| Compound | Case | Functional | Remark | Result |
|---|---|---|---|---|
| a-SiO2 surface, OH coverage 4.1 nm⁻² | reaction O-H* + O-Ru(EtCp)* → (O)2Ru* + EtCpH (later ligand exchange; following O-H* + Ru(EtCp)(dmpd) → O-Ru(EtCp)* + Hdmpd; the grafted Ru is bonded to one O and one OH of the surface; dmpd = 2,4-dimethylpentadienyl), A = 1.45 nm² per surface cell | r²SCAN+rVV10 | this method missed its lab check on barriers; a spin crossing wasn't calculated; may be largely strain; one patch of a glass that a learned potential made | reaction barrier 0.89 eV; energy barrier of the reverse surface reaction, from adsorbed products 0.26 eV; overall kinetic barrier for reaction and desorption (largest cumulative climb between any state and a later one) 4.02 eV |
| H/Si(001)-(2×1) with ε∥ = −3.0% | reaction Ge2H6(g) + H* → GeH3* + GeH4(g) (exchange with a surface group; the two bonds swap partners) at a surface Si atom, A = 2.22 nm² per surface cell | RPBE//r²SCAN+rVV10 | not checked against measurements; a lower path may exist | Ea from the adsorbed state 2.67 eV; transition-state energy relative to the separated reactants 3.09 eV; energy barrier of the reverse surface reaction, from adsorbed products 2.85 eV; overall kinetic barrier for reaction and desorption (largest cumulative climb between any state and a later one) 3.09 eV |